Calculations on LiInSb [F-43m] (wavelength: 250, thickness: 10) with r2SCAN, from the optical spectrum yield a plasma frequency of the conduction electrons of 5.23 eV.

Calculations on HfAl2B6 [P6/mmm] (wavelength: 555, thickness: 10) with PBEsol, from the optical spectrum yield a plasma frequency of the conduction electrons of 5.84 eV.

Calculations on ordered SrBiI₀.₅Cl₀.₅ [P4/nmm] with r2SCAN, from the optical spectrum yield a plasma frequency of the conduction electrons of 5.20 eV.

Calculations on LiZnGe [P-6m2] with r2SCAN, from the optical spectrum yield a plasma frequency of the conduction electrons of 4.04 eV.

With r2SCAN, from the optical spectrum, we obtain for KMoO₃ [Pm-3m] a plasma frequency of the conduction electrons of 5.08 eV.

Calculations on LuMgPd₂ [P6₃/mmc] with r2SCAN, from the optical spectrum yield a plasma frequency of the conduction electrons of 4.89 eV.

Calculations on Cr₃GeC [Cmcm] (wavelength: 633, thickness: 10) with PBEsol, from the optical spectrum yield a plasma frequency of the conduction electrons of 2.66 eV.

With r2SCAN, from the optical spectrum, we obtain for HfBr₃ [P6₃/mcm] a plasma frequency of the conduction electrons of 2.66 eV.

With r2SCAN+rVV10, from the optical spectrum, we obtain for PdGaO₂ [R-3m] (wavelength: 633, thickness: 10) a plasma frequency of the conduction electrons of 3.94 eV.

Calculations on stumpflite (PtSb) (wavelength: 1064, thickness: 10) with PBEsol, from the optical spectrum yield a plasma frequency of the conduction electrons of 6.54 eV.

With r2SCAN, from the optical spectrum, we obtain for Y3In [Pm-3m] a plasma frequency of the conduction electrons of 2.73 eV.

With r2SCAN, from the optical spectrum, we obtain for CaNi₂P₂ [I4/mmm] a plasma frequency of the conduction electrons of 4.69 eV.

Calculations on SnSb [R3m] with r2SCAN+rVV10, from the optical spectrum yield a plasma frequency of the conduction electrons of 6.93 eV.

Calculations on LuPd₂Zn [Fm-3m] with r2SCAN, from the optical spectrum yield a plasma frequency of the conduction electrons of 7.14 eV.

With r2SCAN+rVV10, from the optical spectrum, we obtain for RbTlCl [Cmcm] a plasma frequency of the conduction electrons of 4.07 eV.

Calculations on SrCd [Pm-3m] with r2SCAN, from the optical spectrum yield a plasma frequency of the conduction electrons of 5.19 eV.

Calculations on TlZrTe₃ [Pmmn] with r2SCAN+rVV10, from the optical spectrum yield a plasma frequency of the conduction electrons of 4.01 eV.

With r2SCAN, from the optical spectrum, we obtain for In₄Sn [R-3m] (wavelength: 633, thickness: 10) a plasma frequency of the conduction electrons of 8.93 eV.

With r2SCAN+rVV10, from the optical spectrum, we obtain for LiCa₂CuSb₄ [P-4m2] a plasma frequency of the conduction electrons of 4.96 eV.

Calculations on Li2MgGe3 [P2/m] with r2SCAN, from the optical spectrum yield a plasma frequency of the conduction electrons of 7.91 eV.

With r2SCAN, from the optical spectrum, we obtain for Li₈Hg [P-31m] a plasma frequency of the conduction electrons of 5.16 eV.

Calculations on Sc₂PtAg [Fm-3m] (wavelength: 633, thickness: 10) with PBEsol, from the optical spectrum yield a plasma frequency of the conduction electrons of 5.17 eV.

With r2SCAN+rVV10, from the optical spectrum, we obtain for CuSe [Cmcm] a plasma frequency of the conduction electrons of 3.27 eV.

With r2SCAN, from the optical spectrum, we obtain for In₂NbS₂ [R3m] (wavelength: 633, thickness: 10) a plasma frequency of the conduction electrons of 4.98 eV.

Calculations on PdTe₃Se₂ [P-3m1] with r2SCAN+rVV10, from the optical spectrum yield a plasma frequency of the conduction electrons of 4.79 eV.

With r2SCAN, from the optical spectrum, we obtain for C15 NaAu₂ a plasma frequency of the conduction electrons of 5.81 eV.

With r2SCAN+rVV10, from the optical spectrum, we obtain for TlTe [Pm-3m] a plasma frequency of the conduction electrons of 6.08 eV.

Calculations on CsAgCl3 [I4/mmm] with r2SCAN, from the optical spectrum yield a plasma frequency of the conduction electrons of 2.17 eV.

Calculations on LiSn [Pmma] with r2SCAN, from the optical spectrum yield a plasma frequency of the conduction electrons of 7.09 eV.

Calculations on Zn₃F₇ [I-4m2] with r2SCAN+rVV10, from the optical spectrum yield a plasma frequency of the conduction electrons of 1.68 eV.

Calculations on Mg2PdIn2 [P4mm] (wavelength: 633, thickness: 10) with r2SCAN, from the optical spectrum yield a plasma frequency of the conduction electrons of 6.64 eV.

Calculations on half-Heusler MgCuSb [F-43m] with r2SCAN, from the optical spectrum yield a plasma frequency of the conduction electrons of 2.20 eV.